Computed values

At the AM05 level, CoNi₃Ge₂Si₂ in Pm shows an enthalpy of formation of -0.45 eV/atom. According to r2SCAN, Cd₃Ga₂Ge₃C₂ in P6̄m2 (at 3 GPa) has a lattice constant a of 3.836 angstrom, a cell parameter along the c axis of 14.40 angstrom, a density ρ of 6.501 g/cc, a mean nearest-neighbour distance of 2.229 angstrom and a mean Ga-site bond distance (CN = 3) of 2.519 angstrom. According to r2SCAN, SnGe₃S₂Se₂ in Pm (remark: doubtful) has an average electron effective mass of 0.27 m0. At the PBE level, TiTaCAl in R3m (-3% uniaxial strain along [11-20]) shows a density of states within about 0.2 eV of the Fermi energy of 0.322 states/eV per atom, an avg. Fermi velocity vF of 3.477 10⁵ m/s, a ΔE vs. the undeformed cell of 12.39 meV/atom and a uniaxial stress σ (positive in tension) of -9.258 GPa.